Simulation summary

GaAl2AsSb2 [P3m1]; PET-OMat-S (machine-learned potential); bulk modulus K 51 GPa
Ga5Al3Sb8 [P3m1]; PET-OMat-S (machine-learned potential); bulk modulus K 45 GPa
CdHg3Zn2Se6 [P3m1]; PET-MAD-S 1.6 (machine-learned potential); bulk modulus K 50 GPa
MgPbCdSnTe4 [P2/m]; SevenNet-0 (machine-learned potential); bulk modulus K 44 GPa
Pt2RhAl [P4/mmm]; MACE-MPA-0 (machine-learned potential); bulk modulus K 225 GPa
La2Zn3NiAl2 [P3m1]; DFT (PBEsol); bulk modulus K 74 GPa
Cu2O3 (dicopper trioxide) [Fdd2]; PET-OMAD-S (machine-learned potential); bulk modulus K 104 GPa
Y2SSe2 [R-3m]; rVV10; bulk modulus K 35 GPa
ScTa2Zn6 [P6/mmm]; DFT (PBEsol); bulk modulus K 135 GPa
CaHgI2 [R-3m]; rev-vdW-DF2; bulk modulus K 9 GPa
RhCu2Al [P4/mmm]; DFT (PBEsol); bulk modulus K 185 GPa
FeRhSi2 [P4/mmm]; DFT (PBEsol); bulk modulus K 236 GPa